First-principles data

formula  symmetry  case  method  net magnetic moment [μB/atom]
Fe2Co3Pt  Cmmm  -1.6% biaxial strain in the (100) plane  GGA-PBEsol  1.79
CrPbO4  Cmmm  -  LDA  0.33